[PET-OMat-S (machine-learned potential)] Sr₂TiPd₃As₄ (P4̄m2): Voigt–Reuss–Hill shear modulus = 25.39 GPa, aggregate Young's modulus Y (VRH) = 68.77 GPa, elastic modulus C11 = 105.6 GPa, elastic modulus C12 = 52.88 GPa, elastic modulus C13 = 71.50 GPa, elastic modulus C33 = 109.1 GPa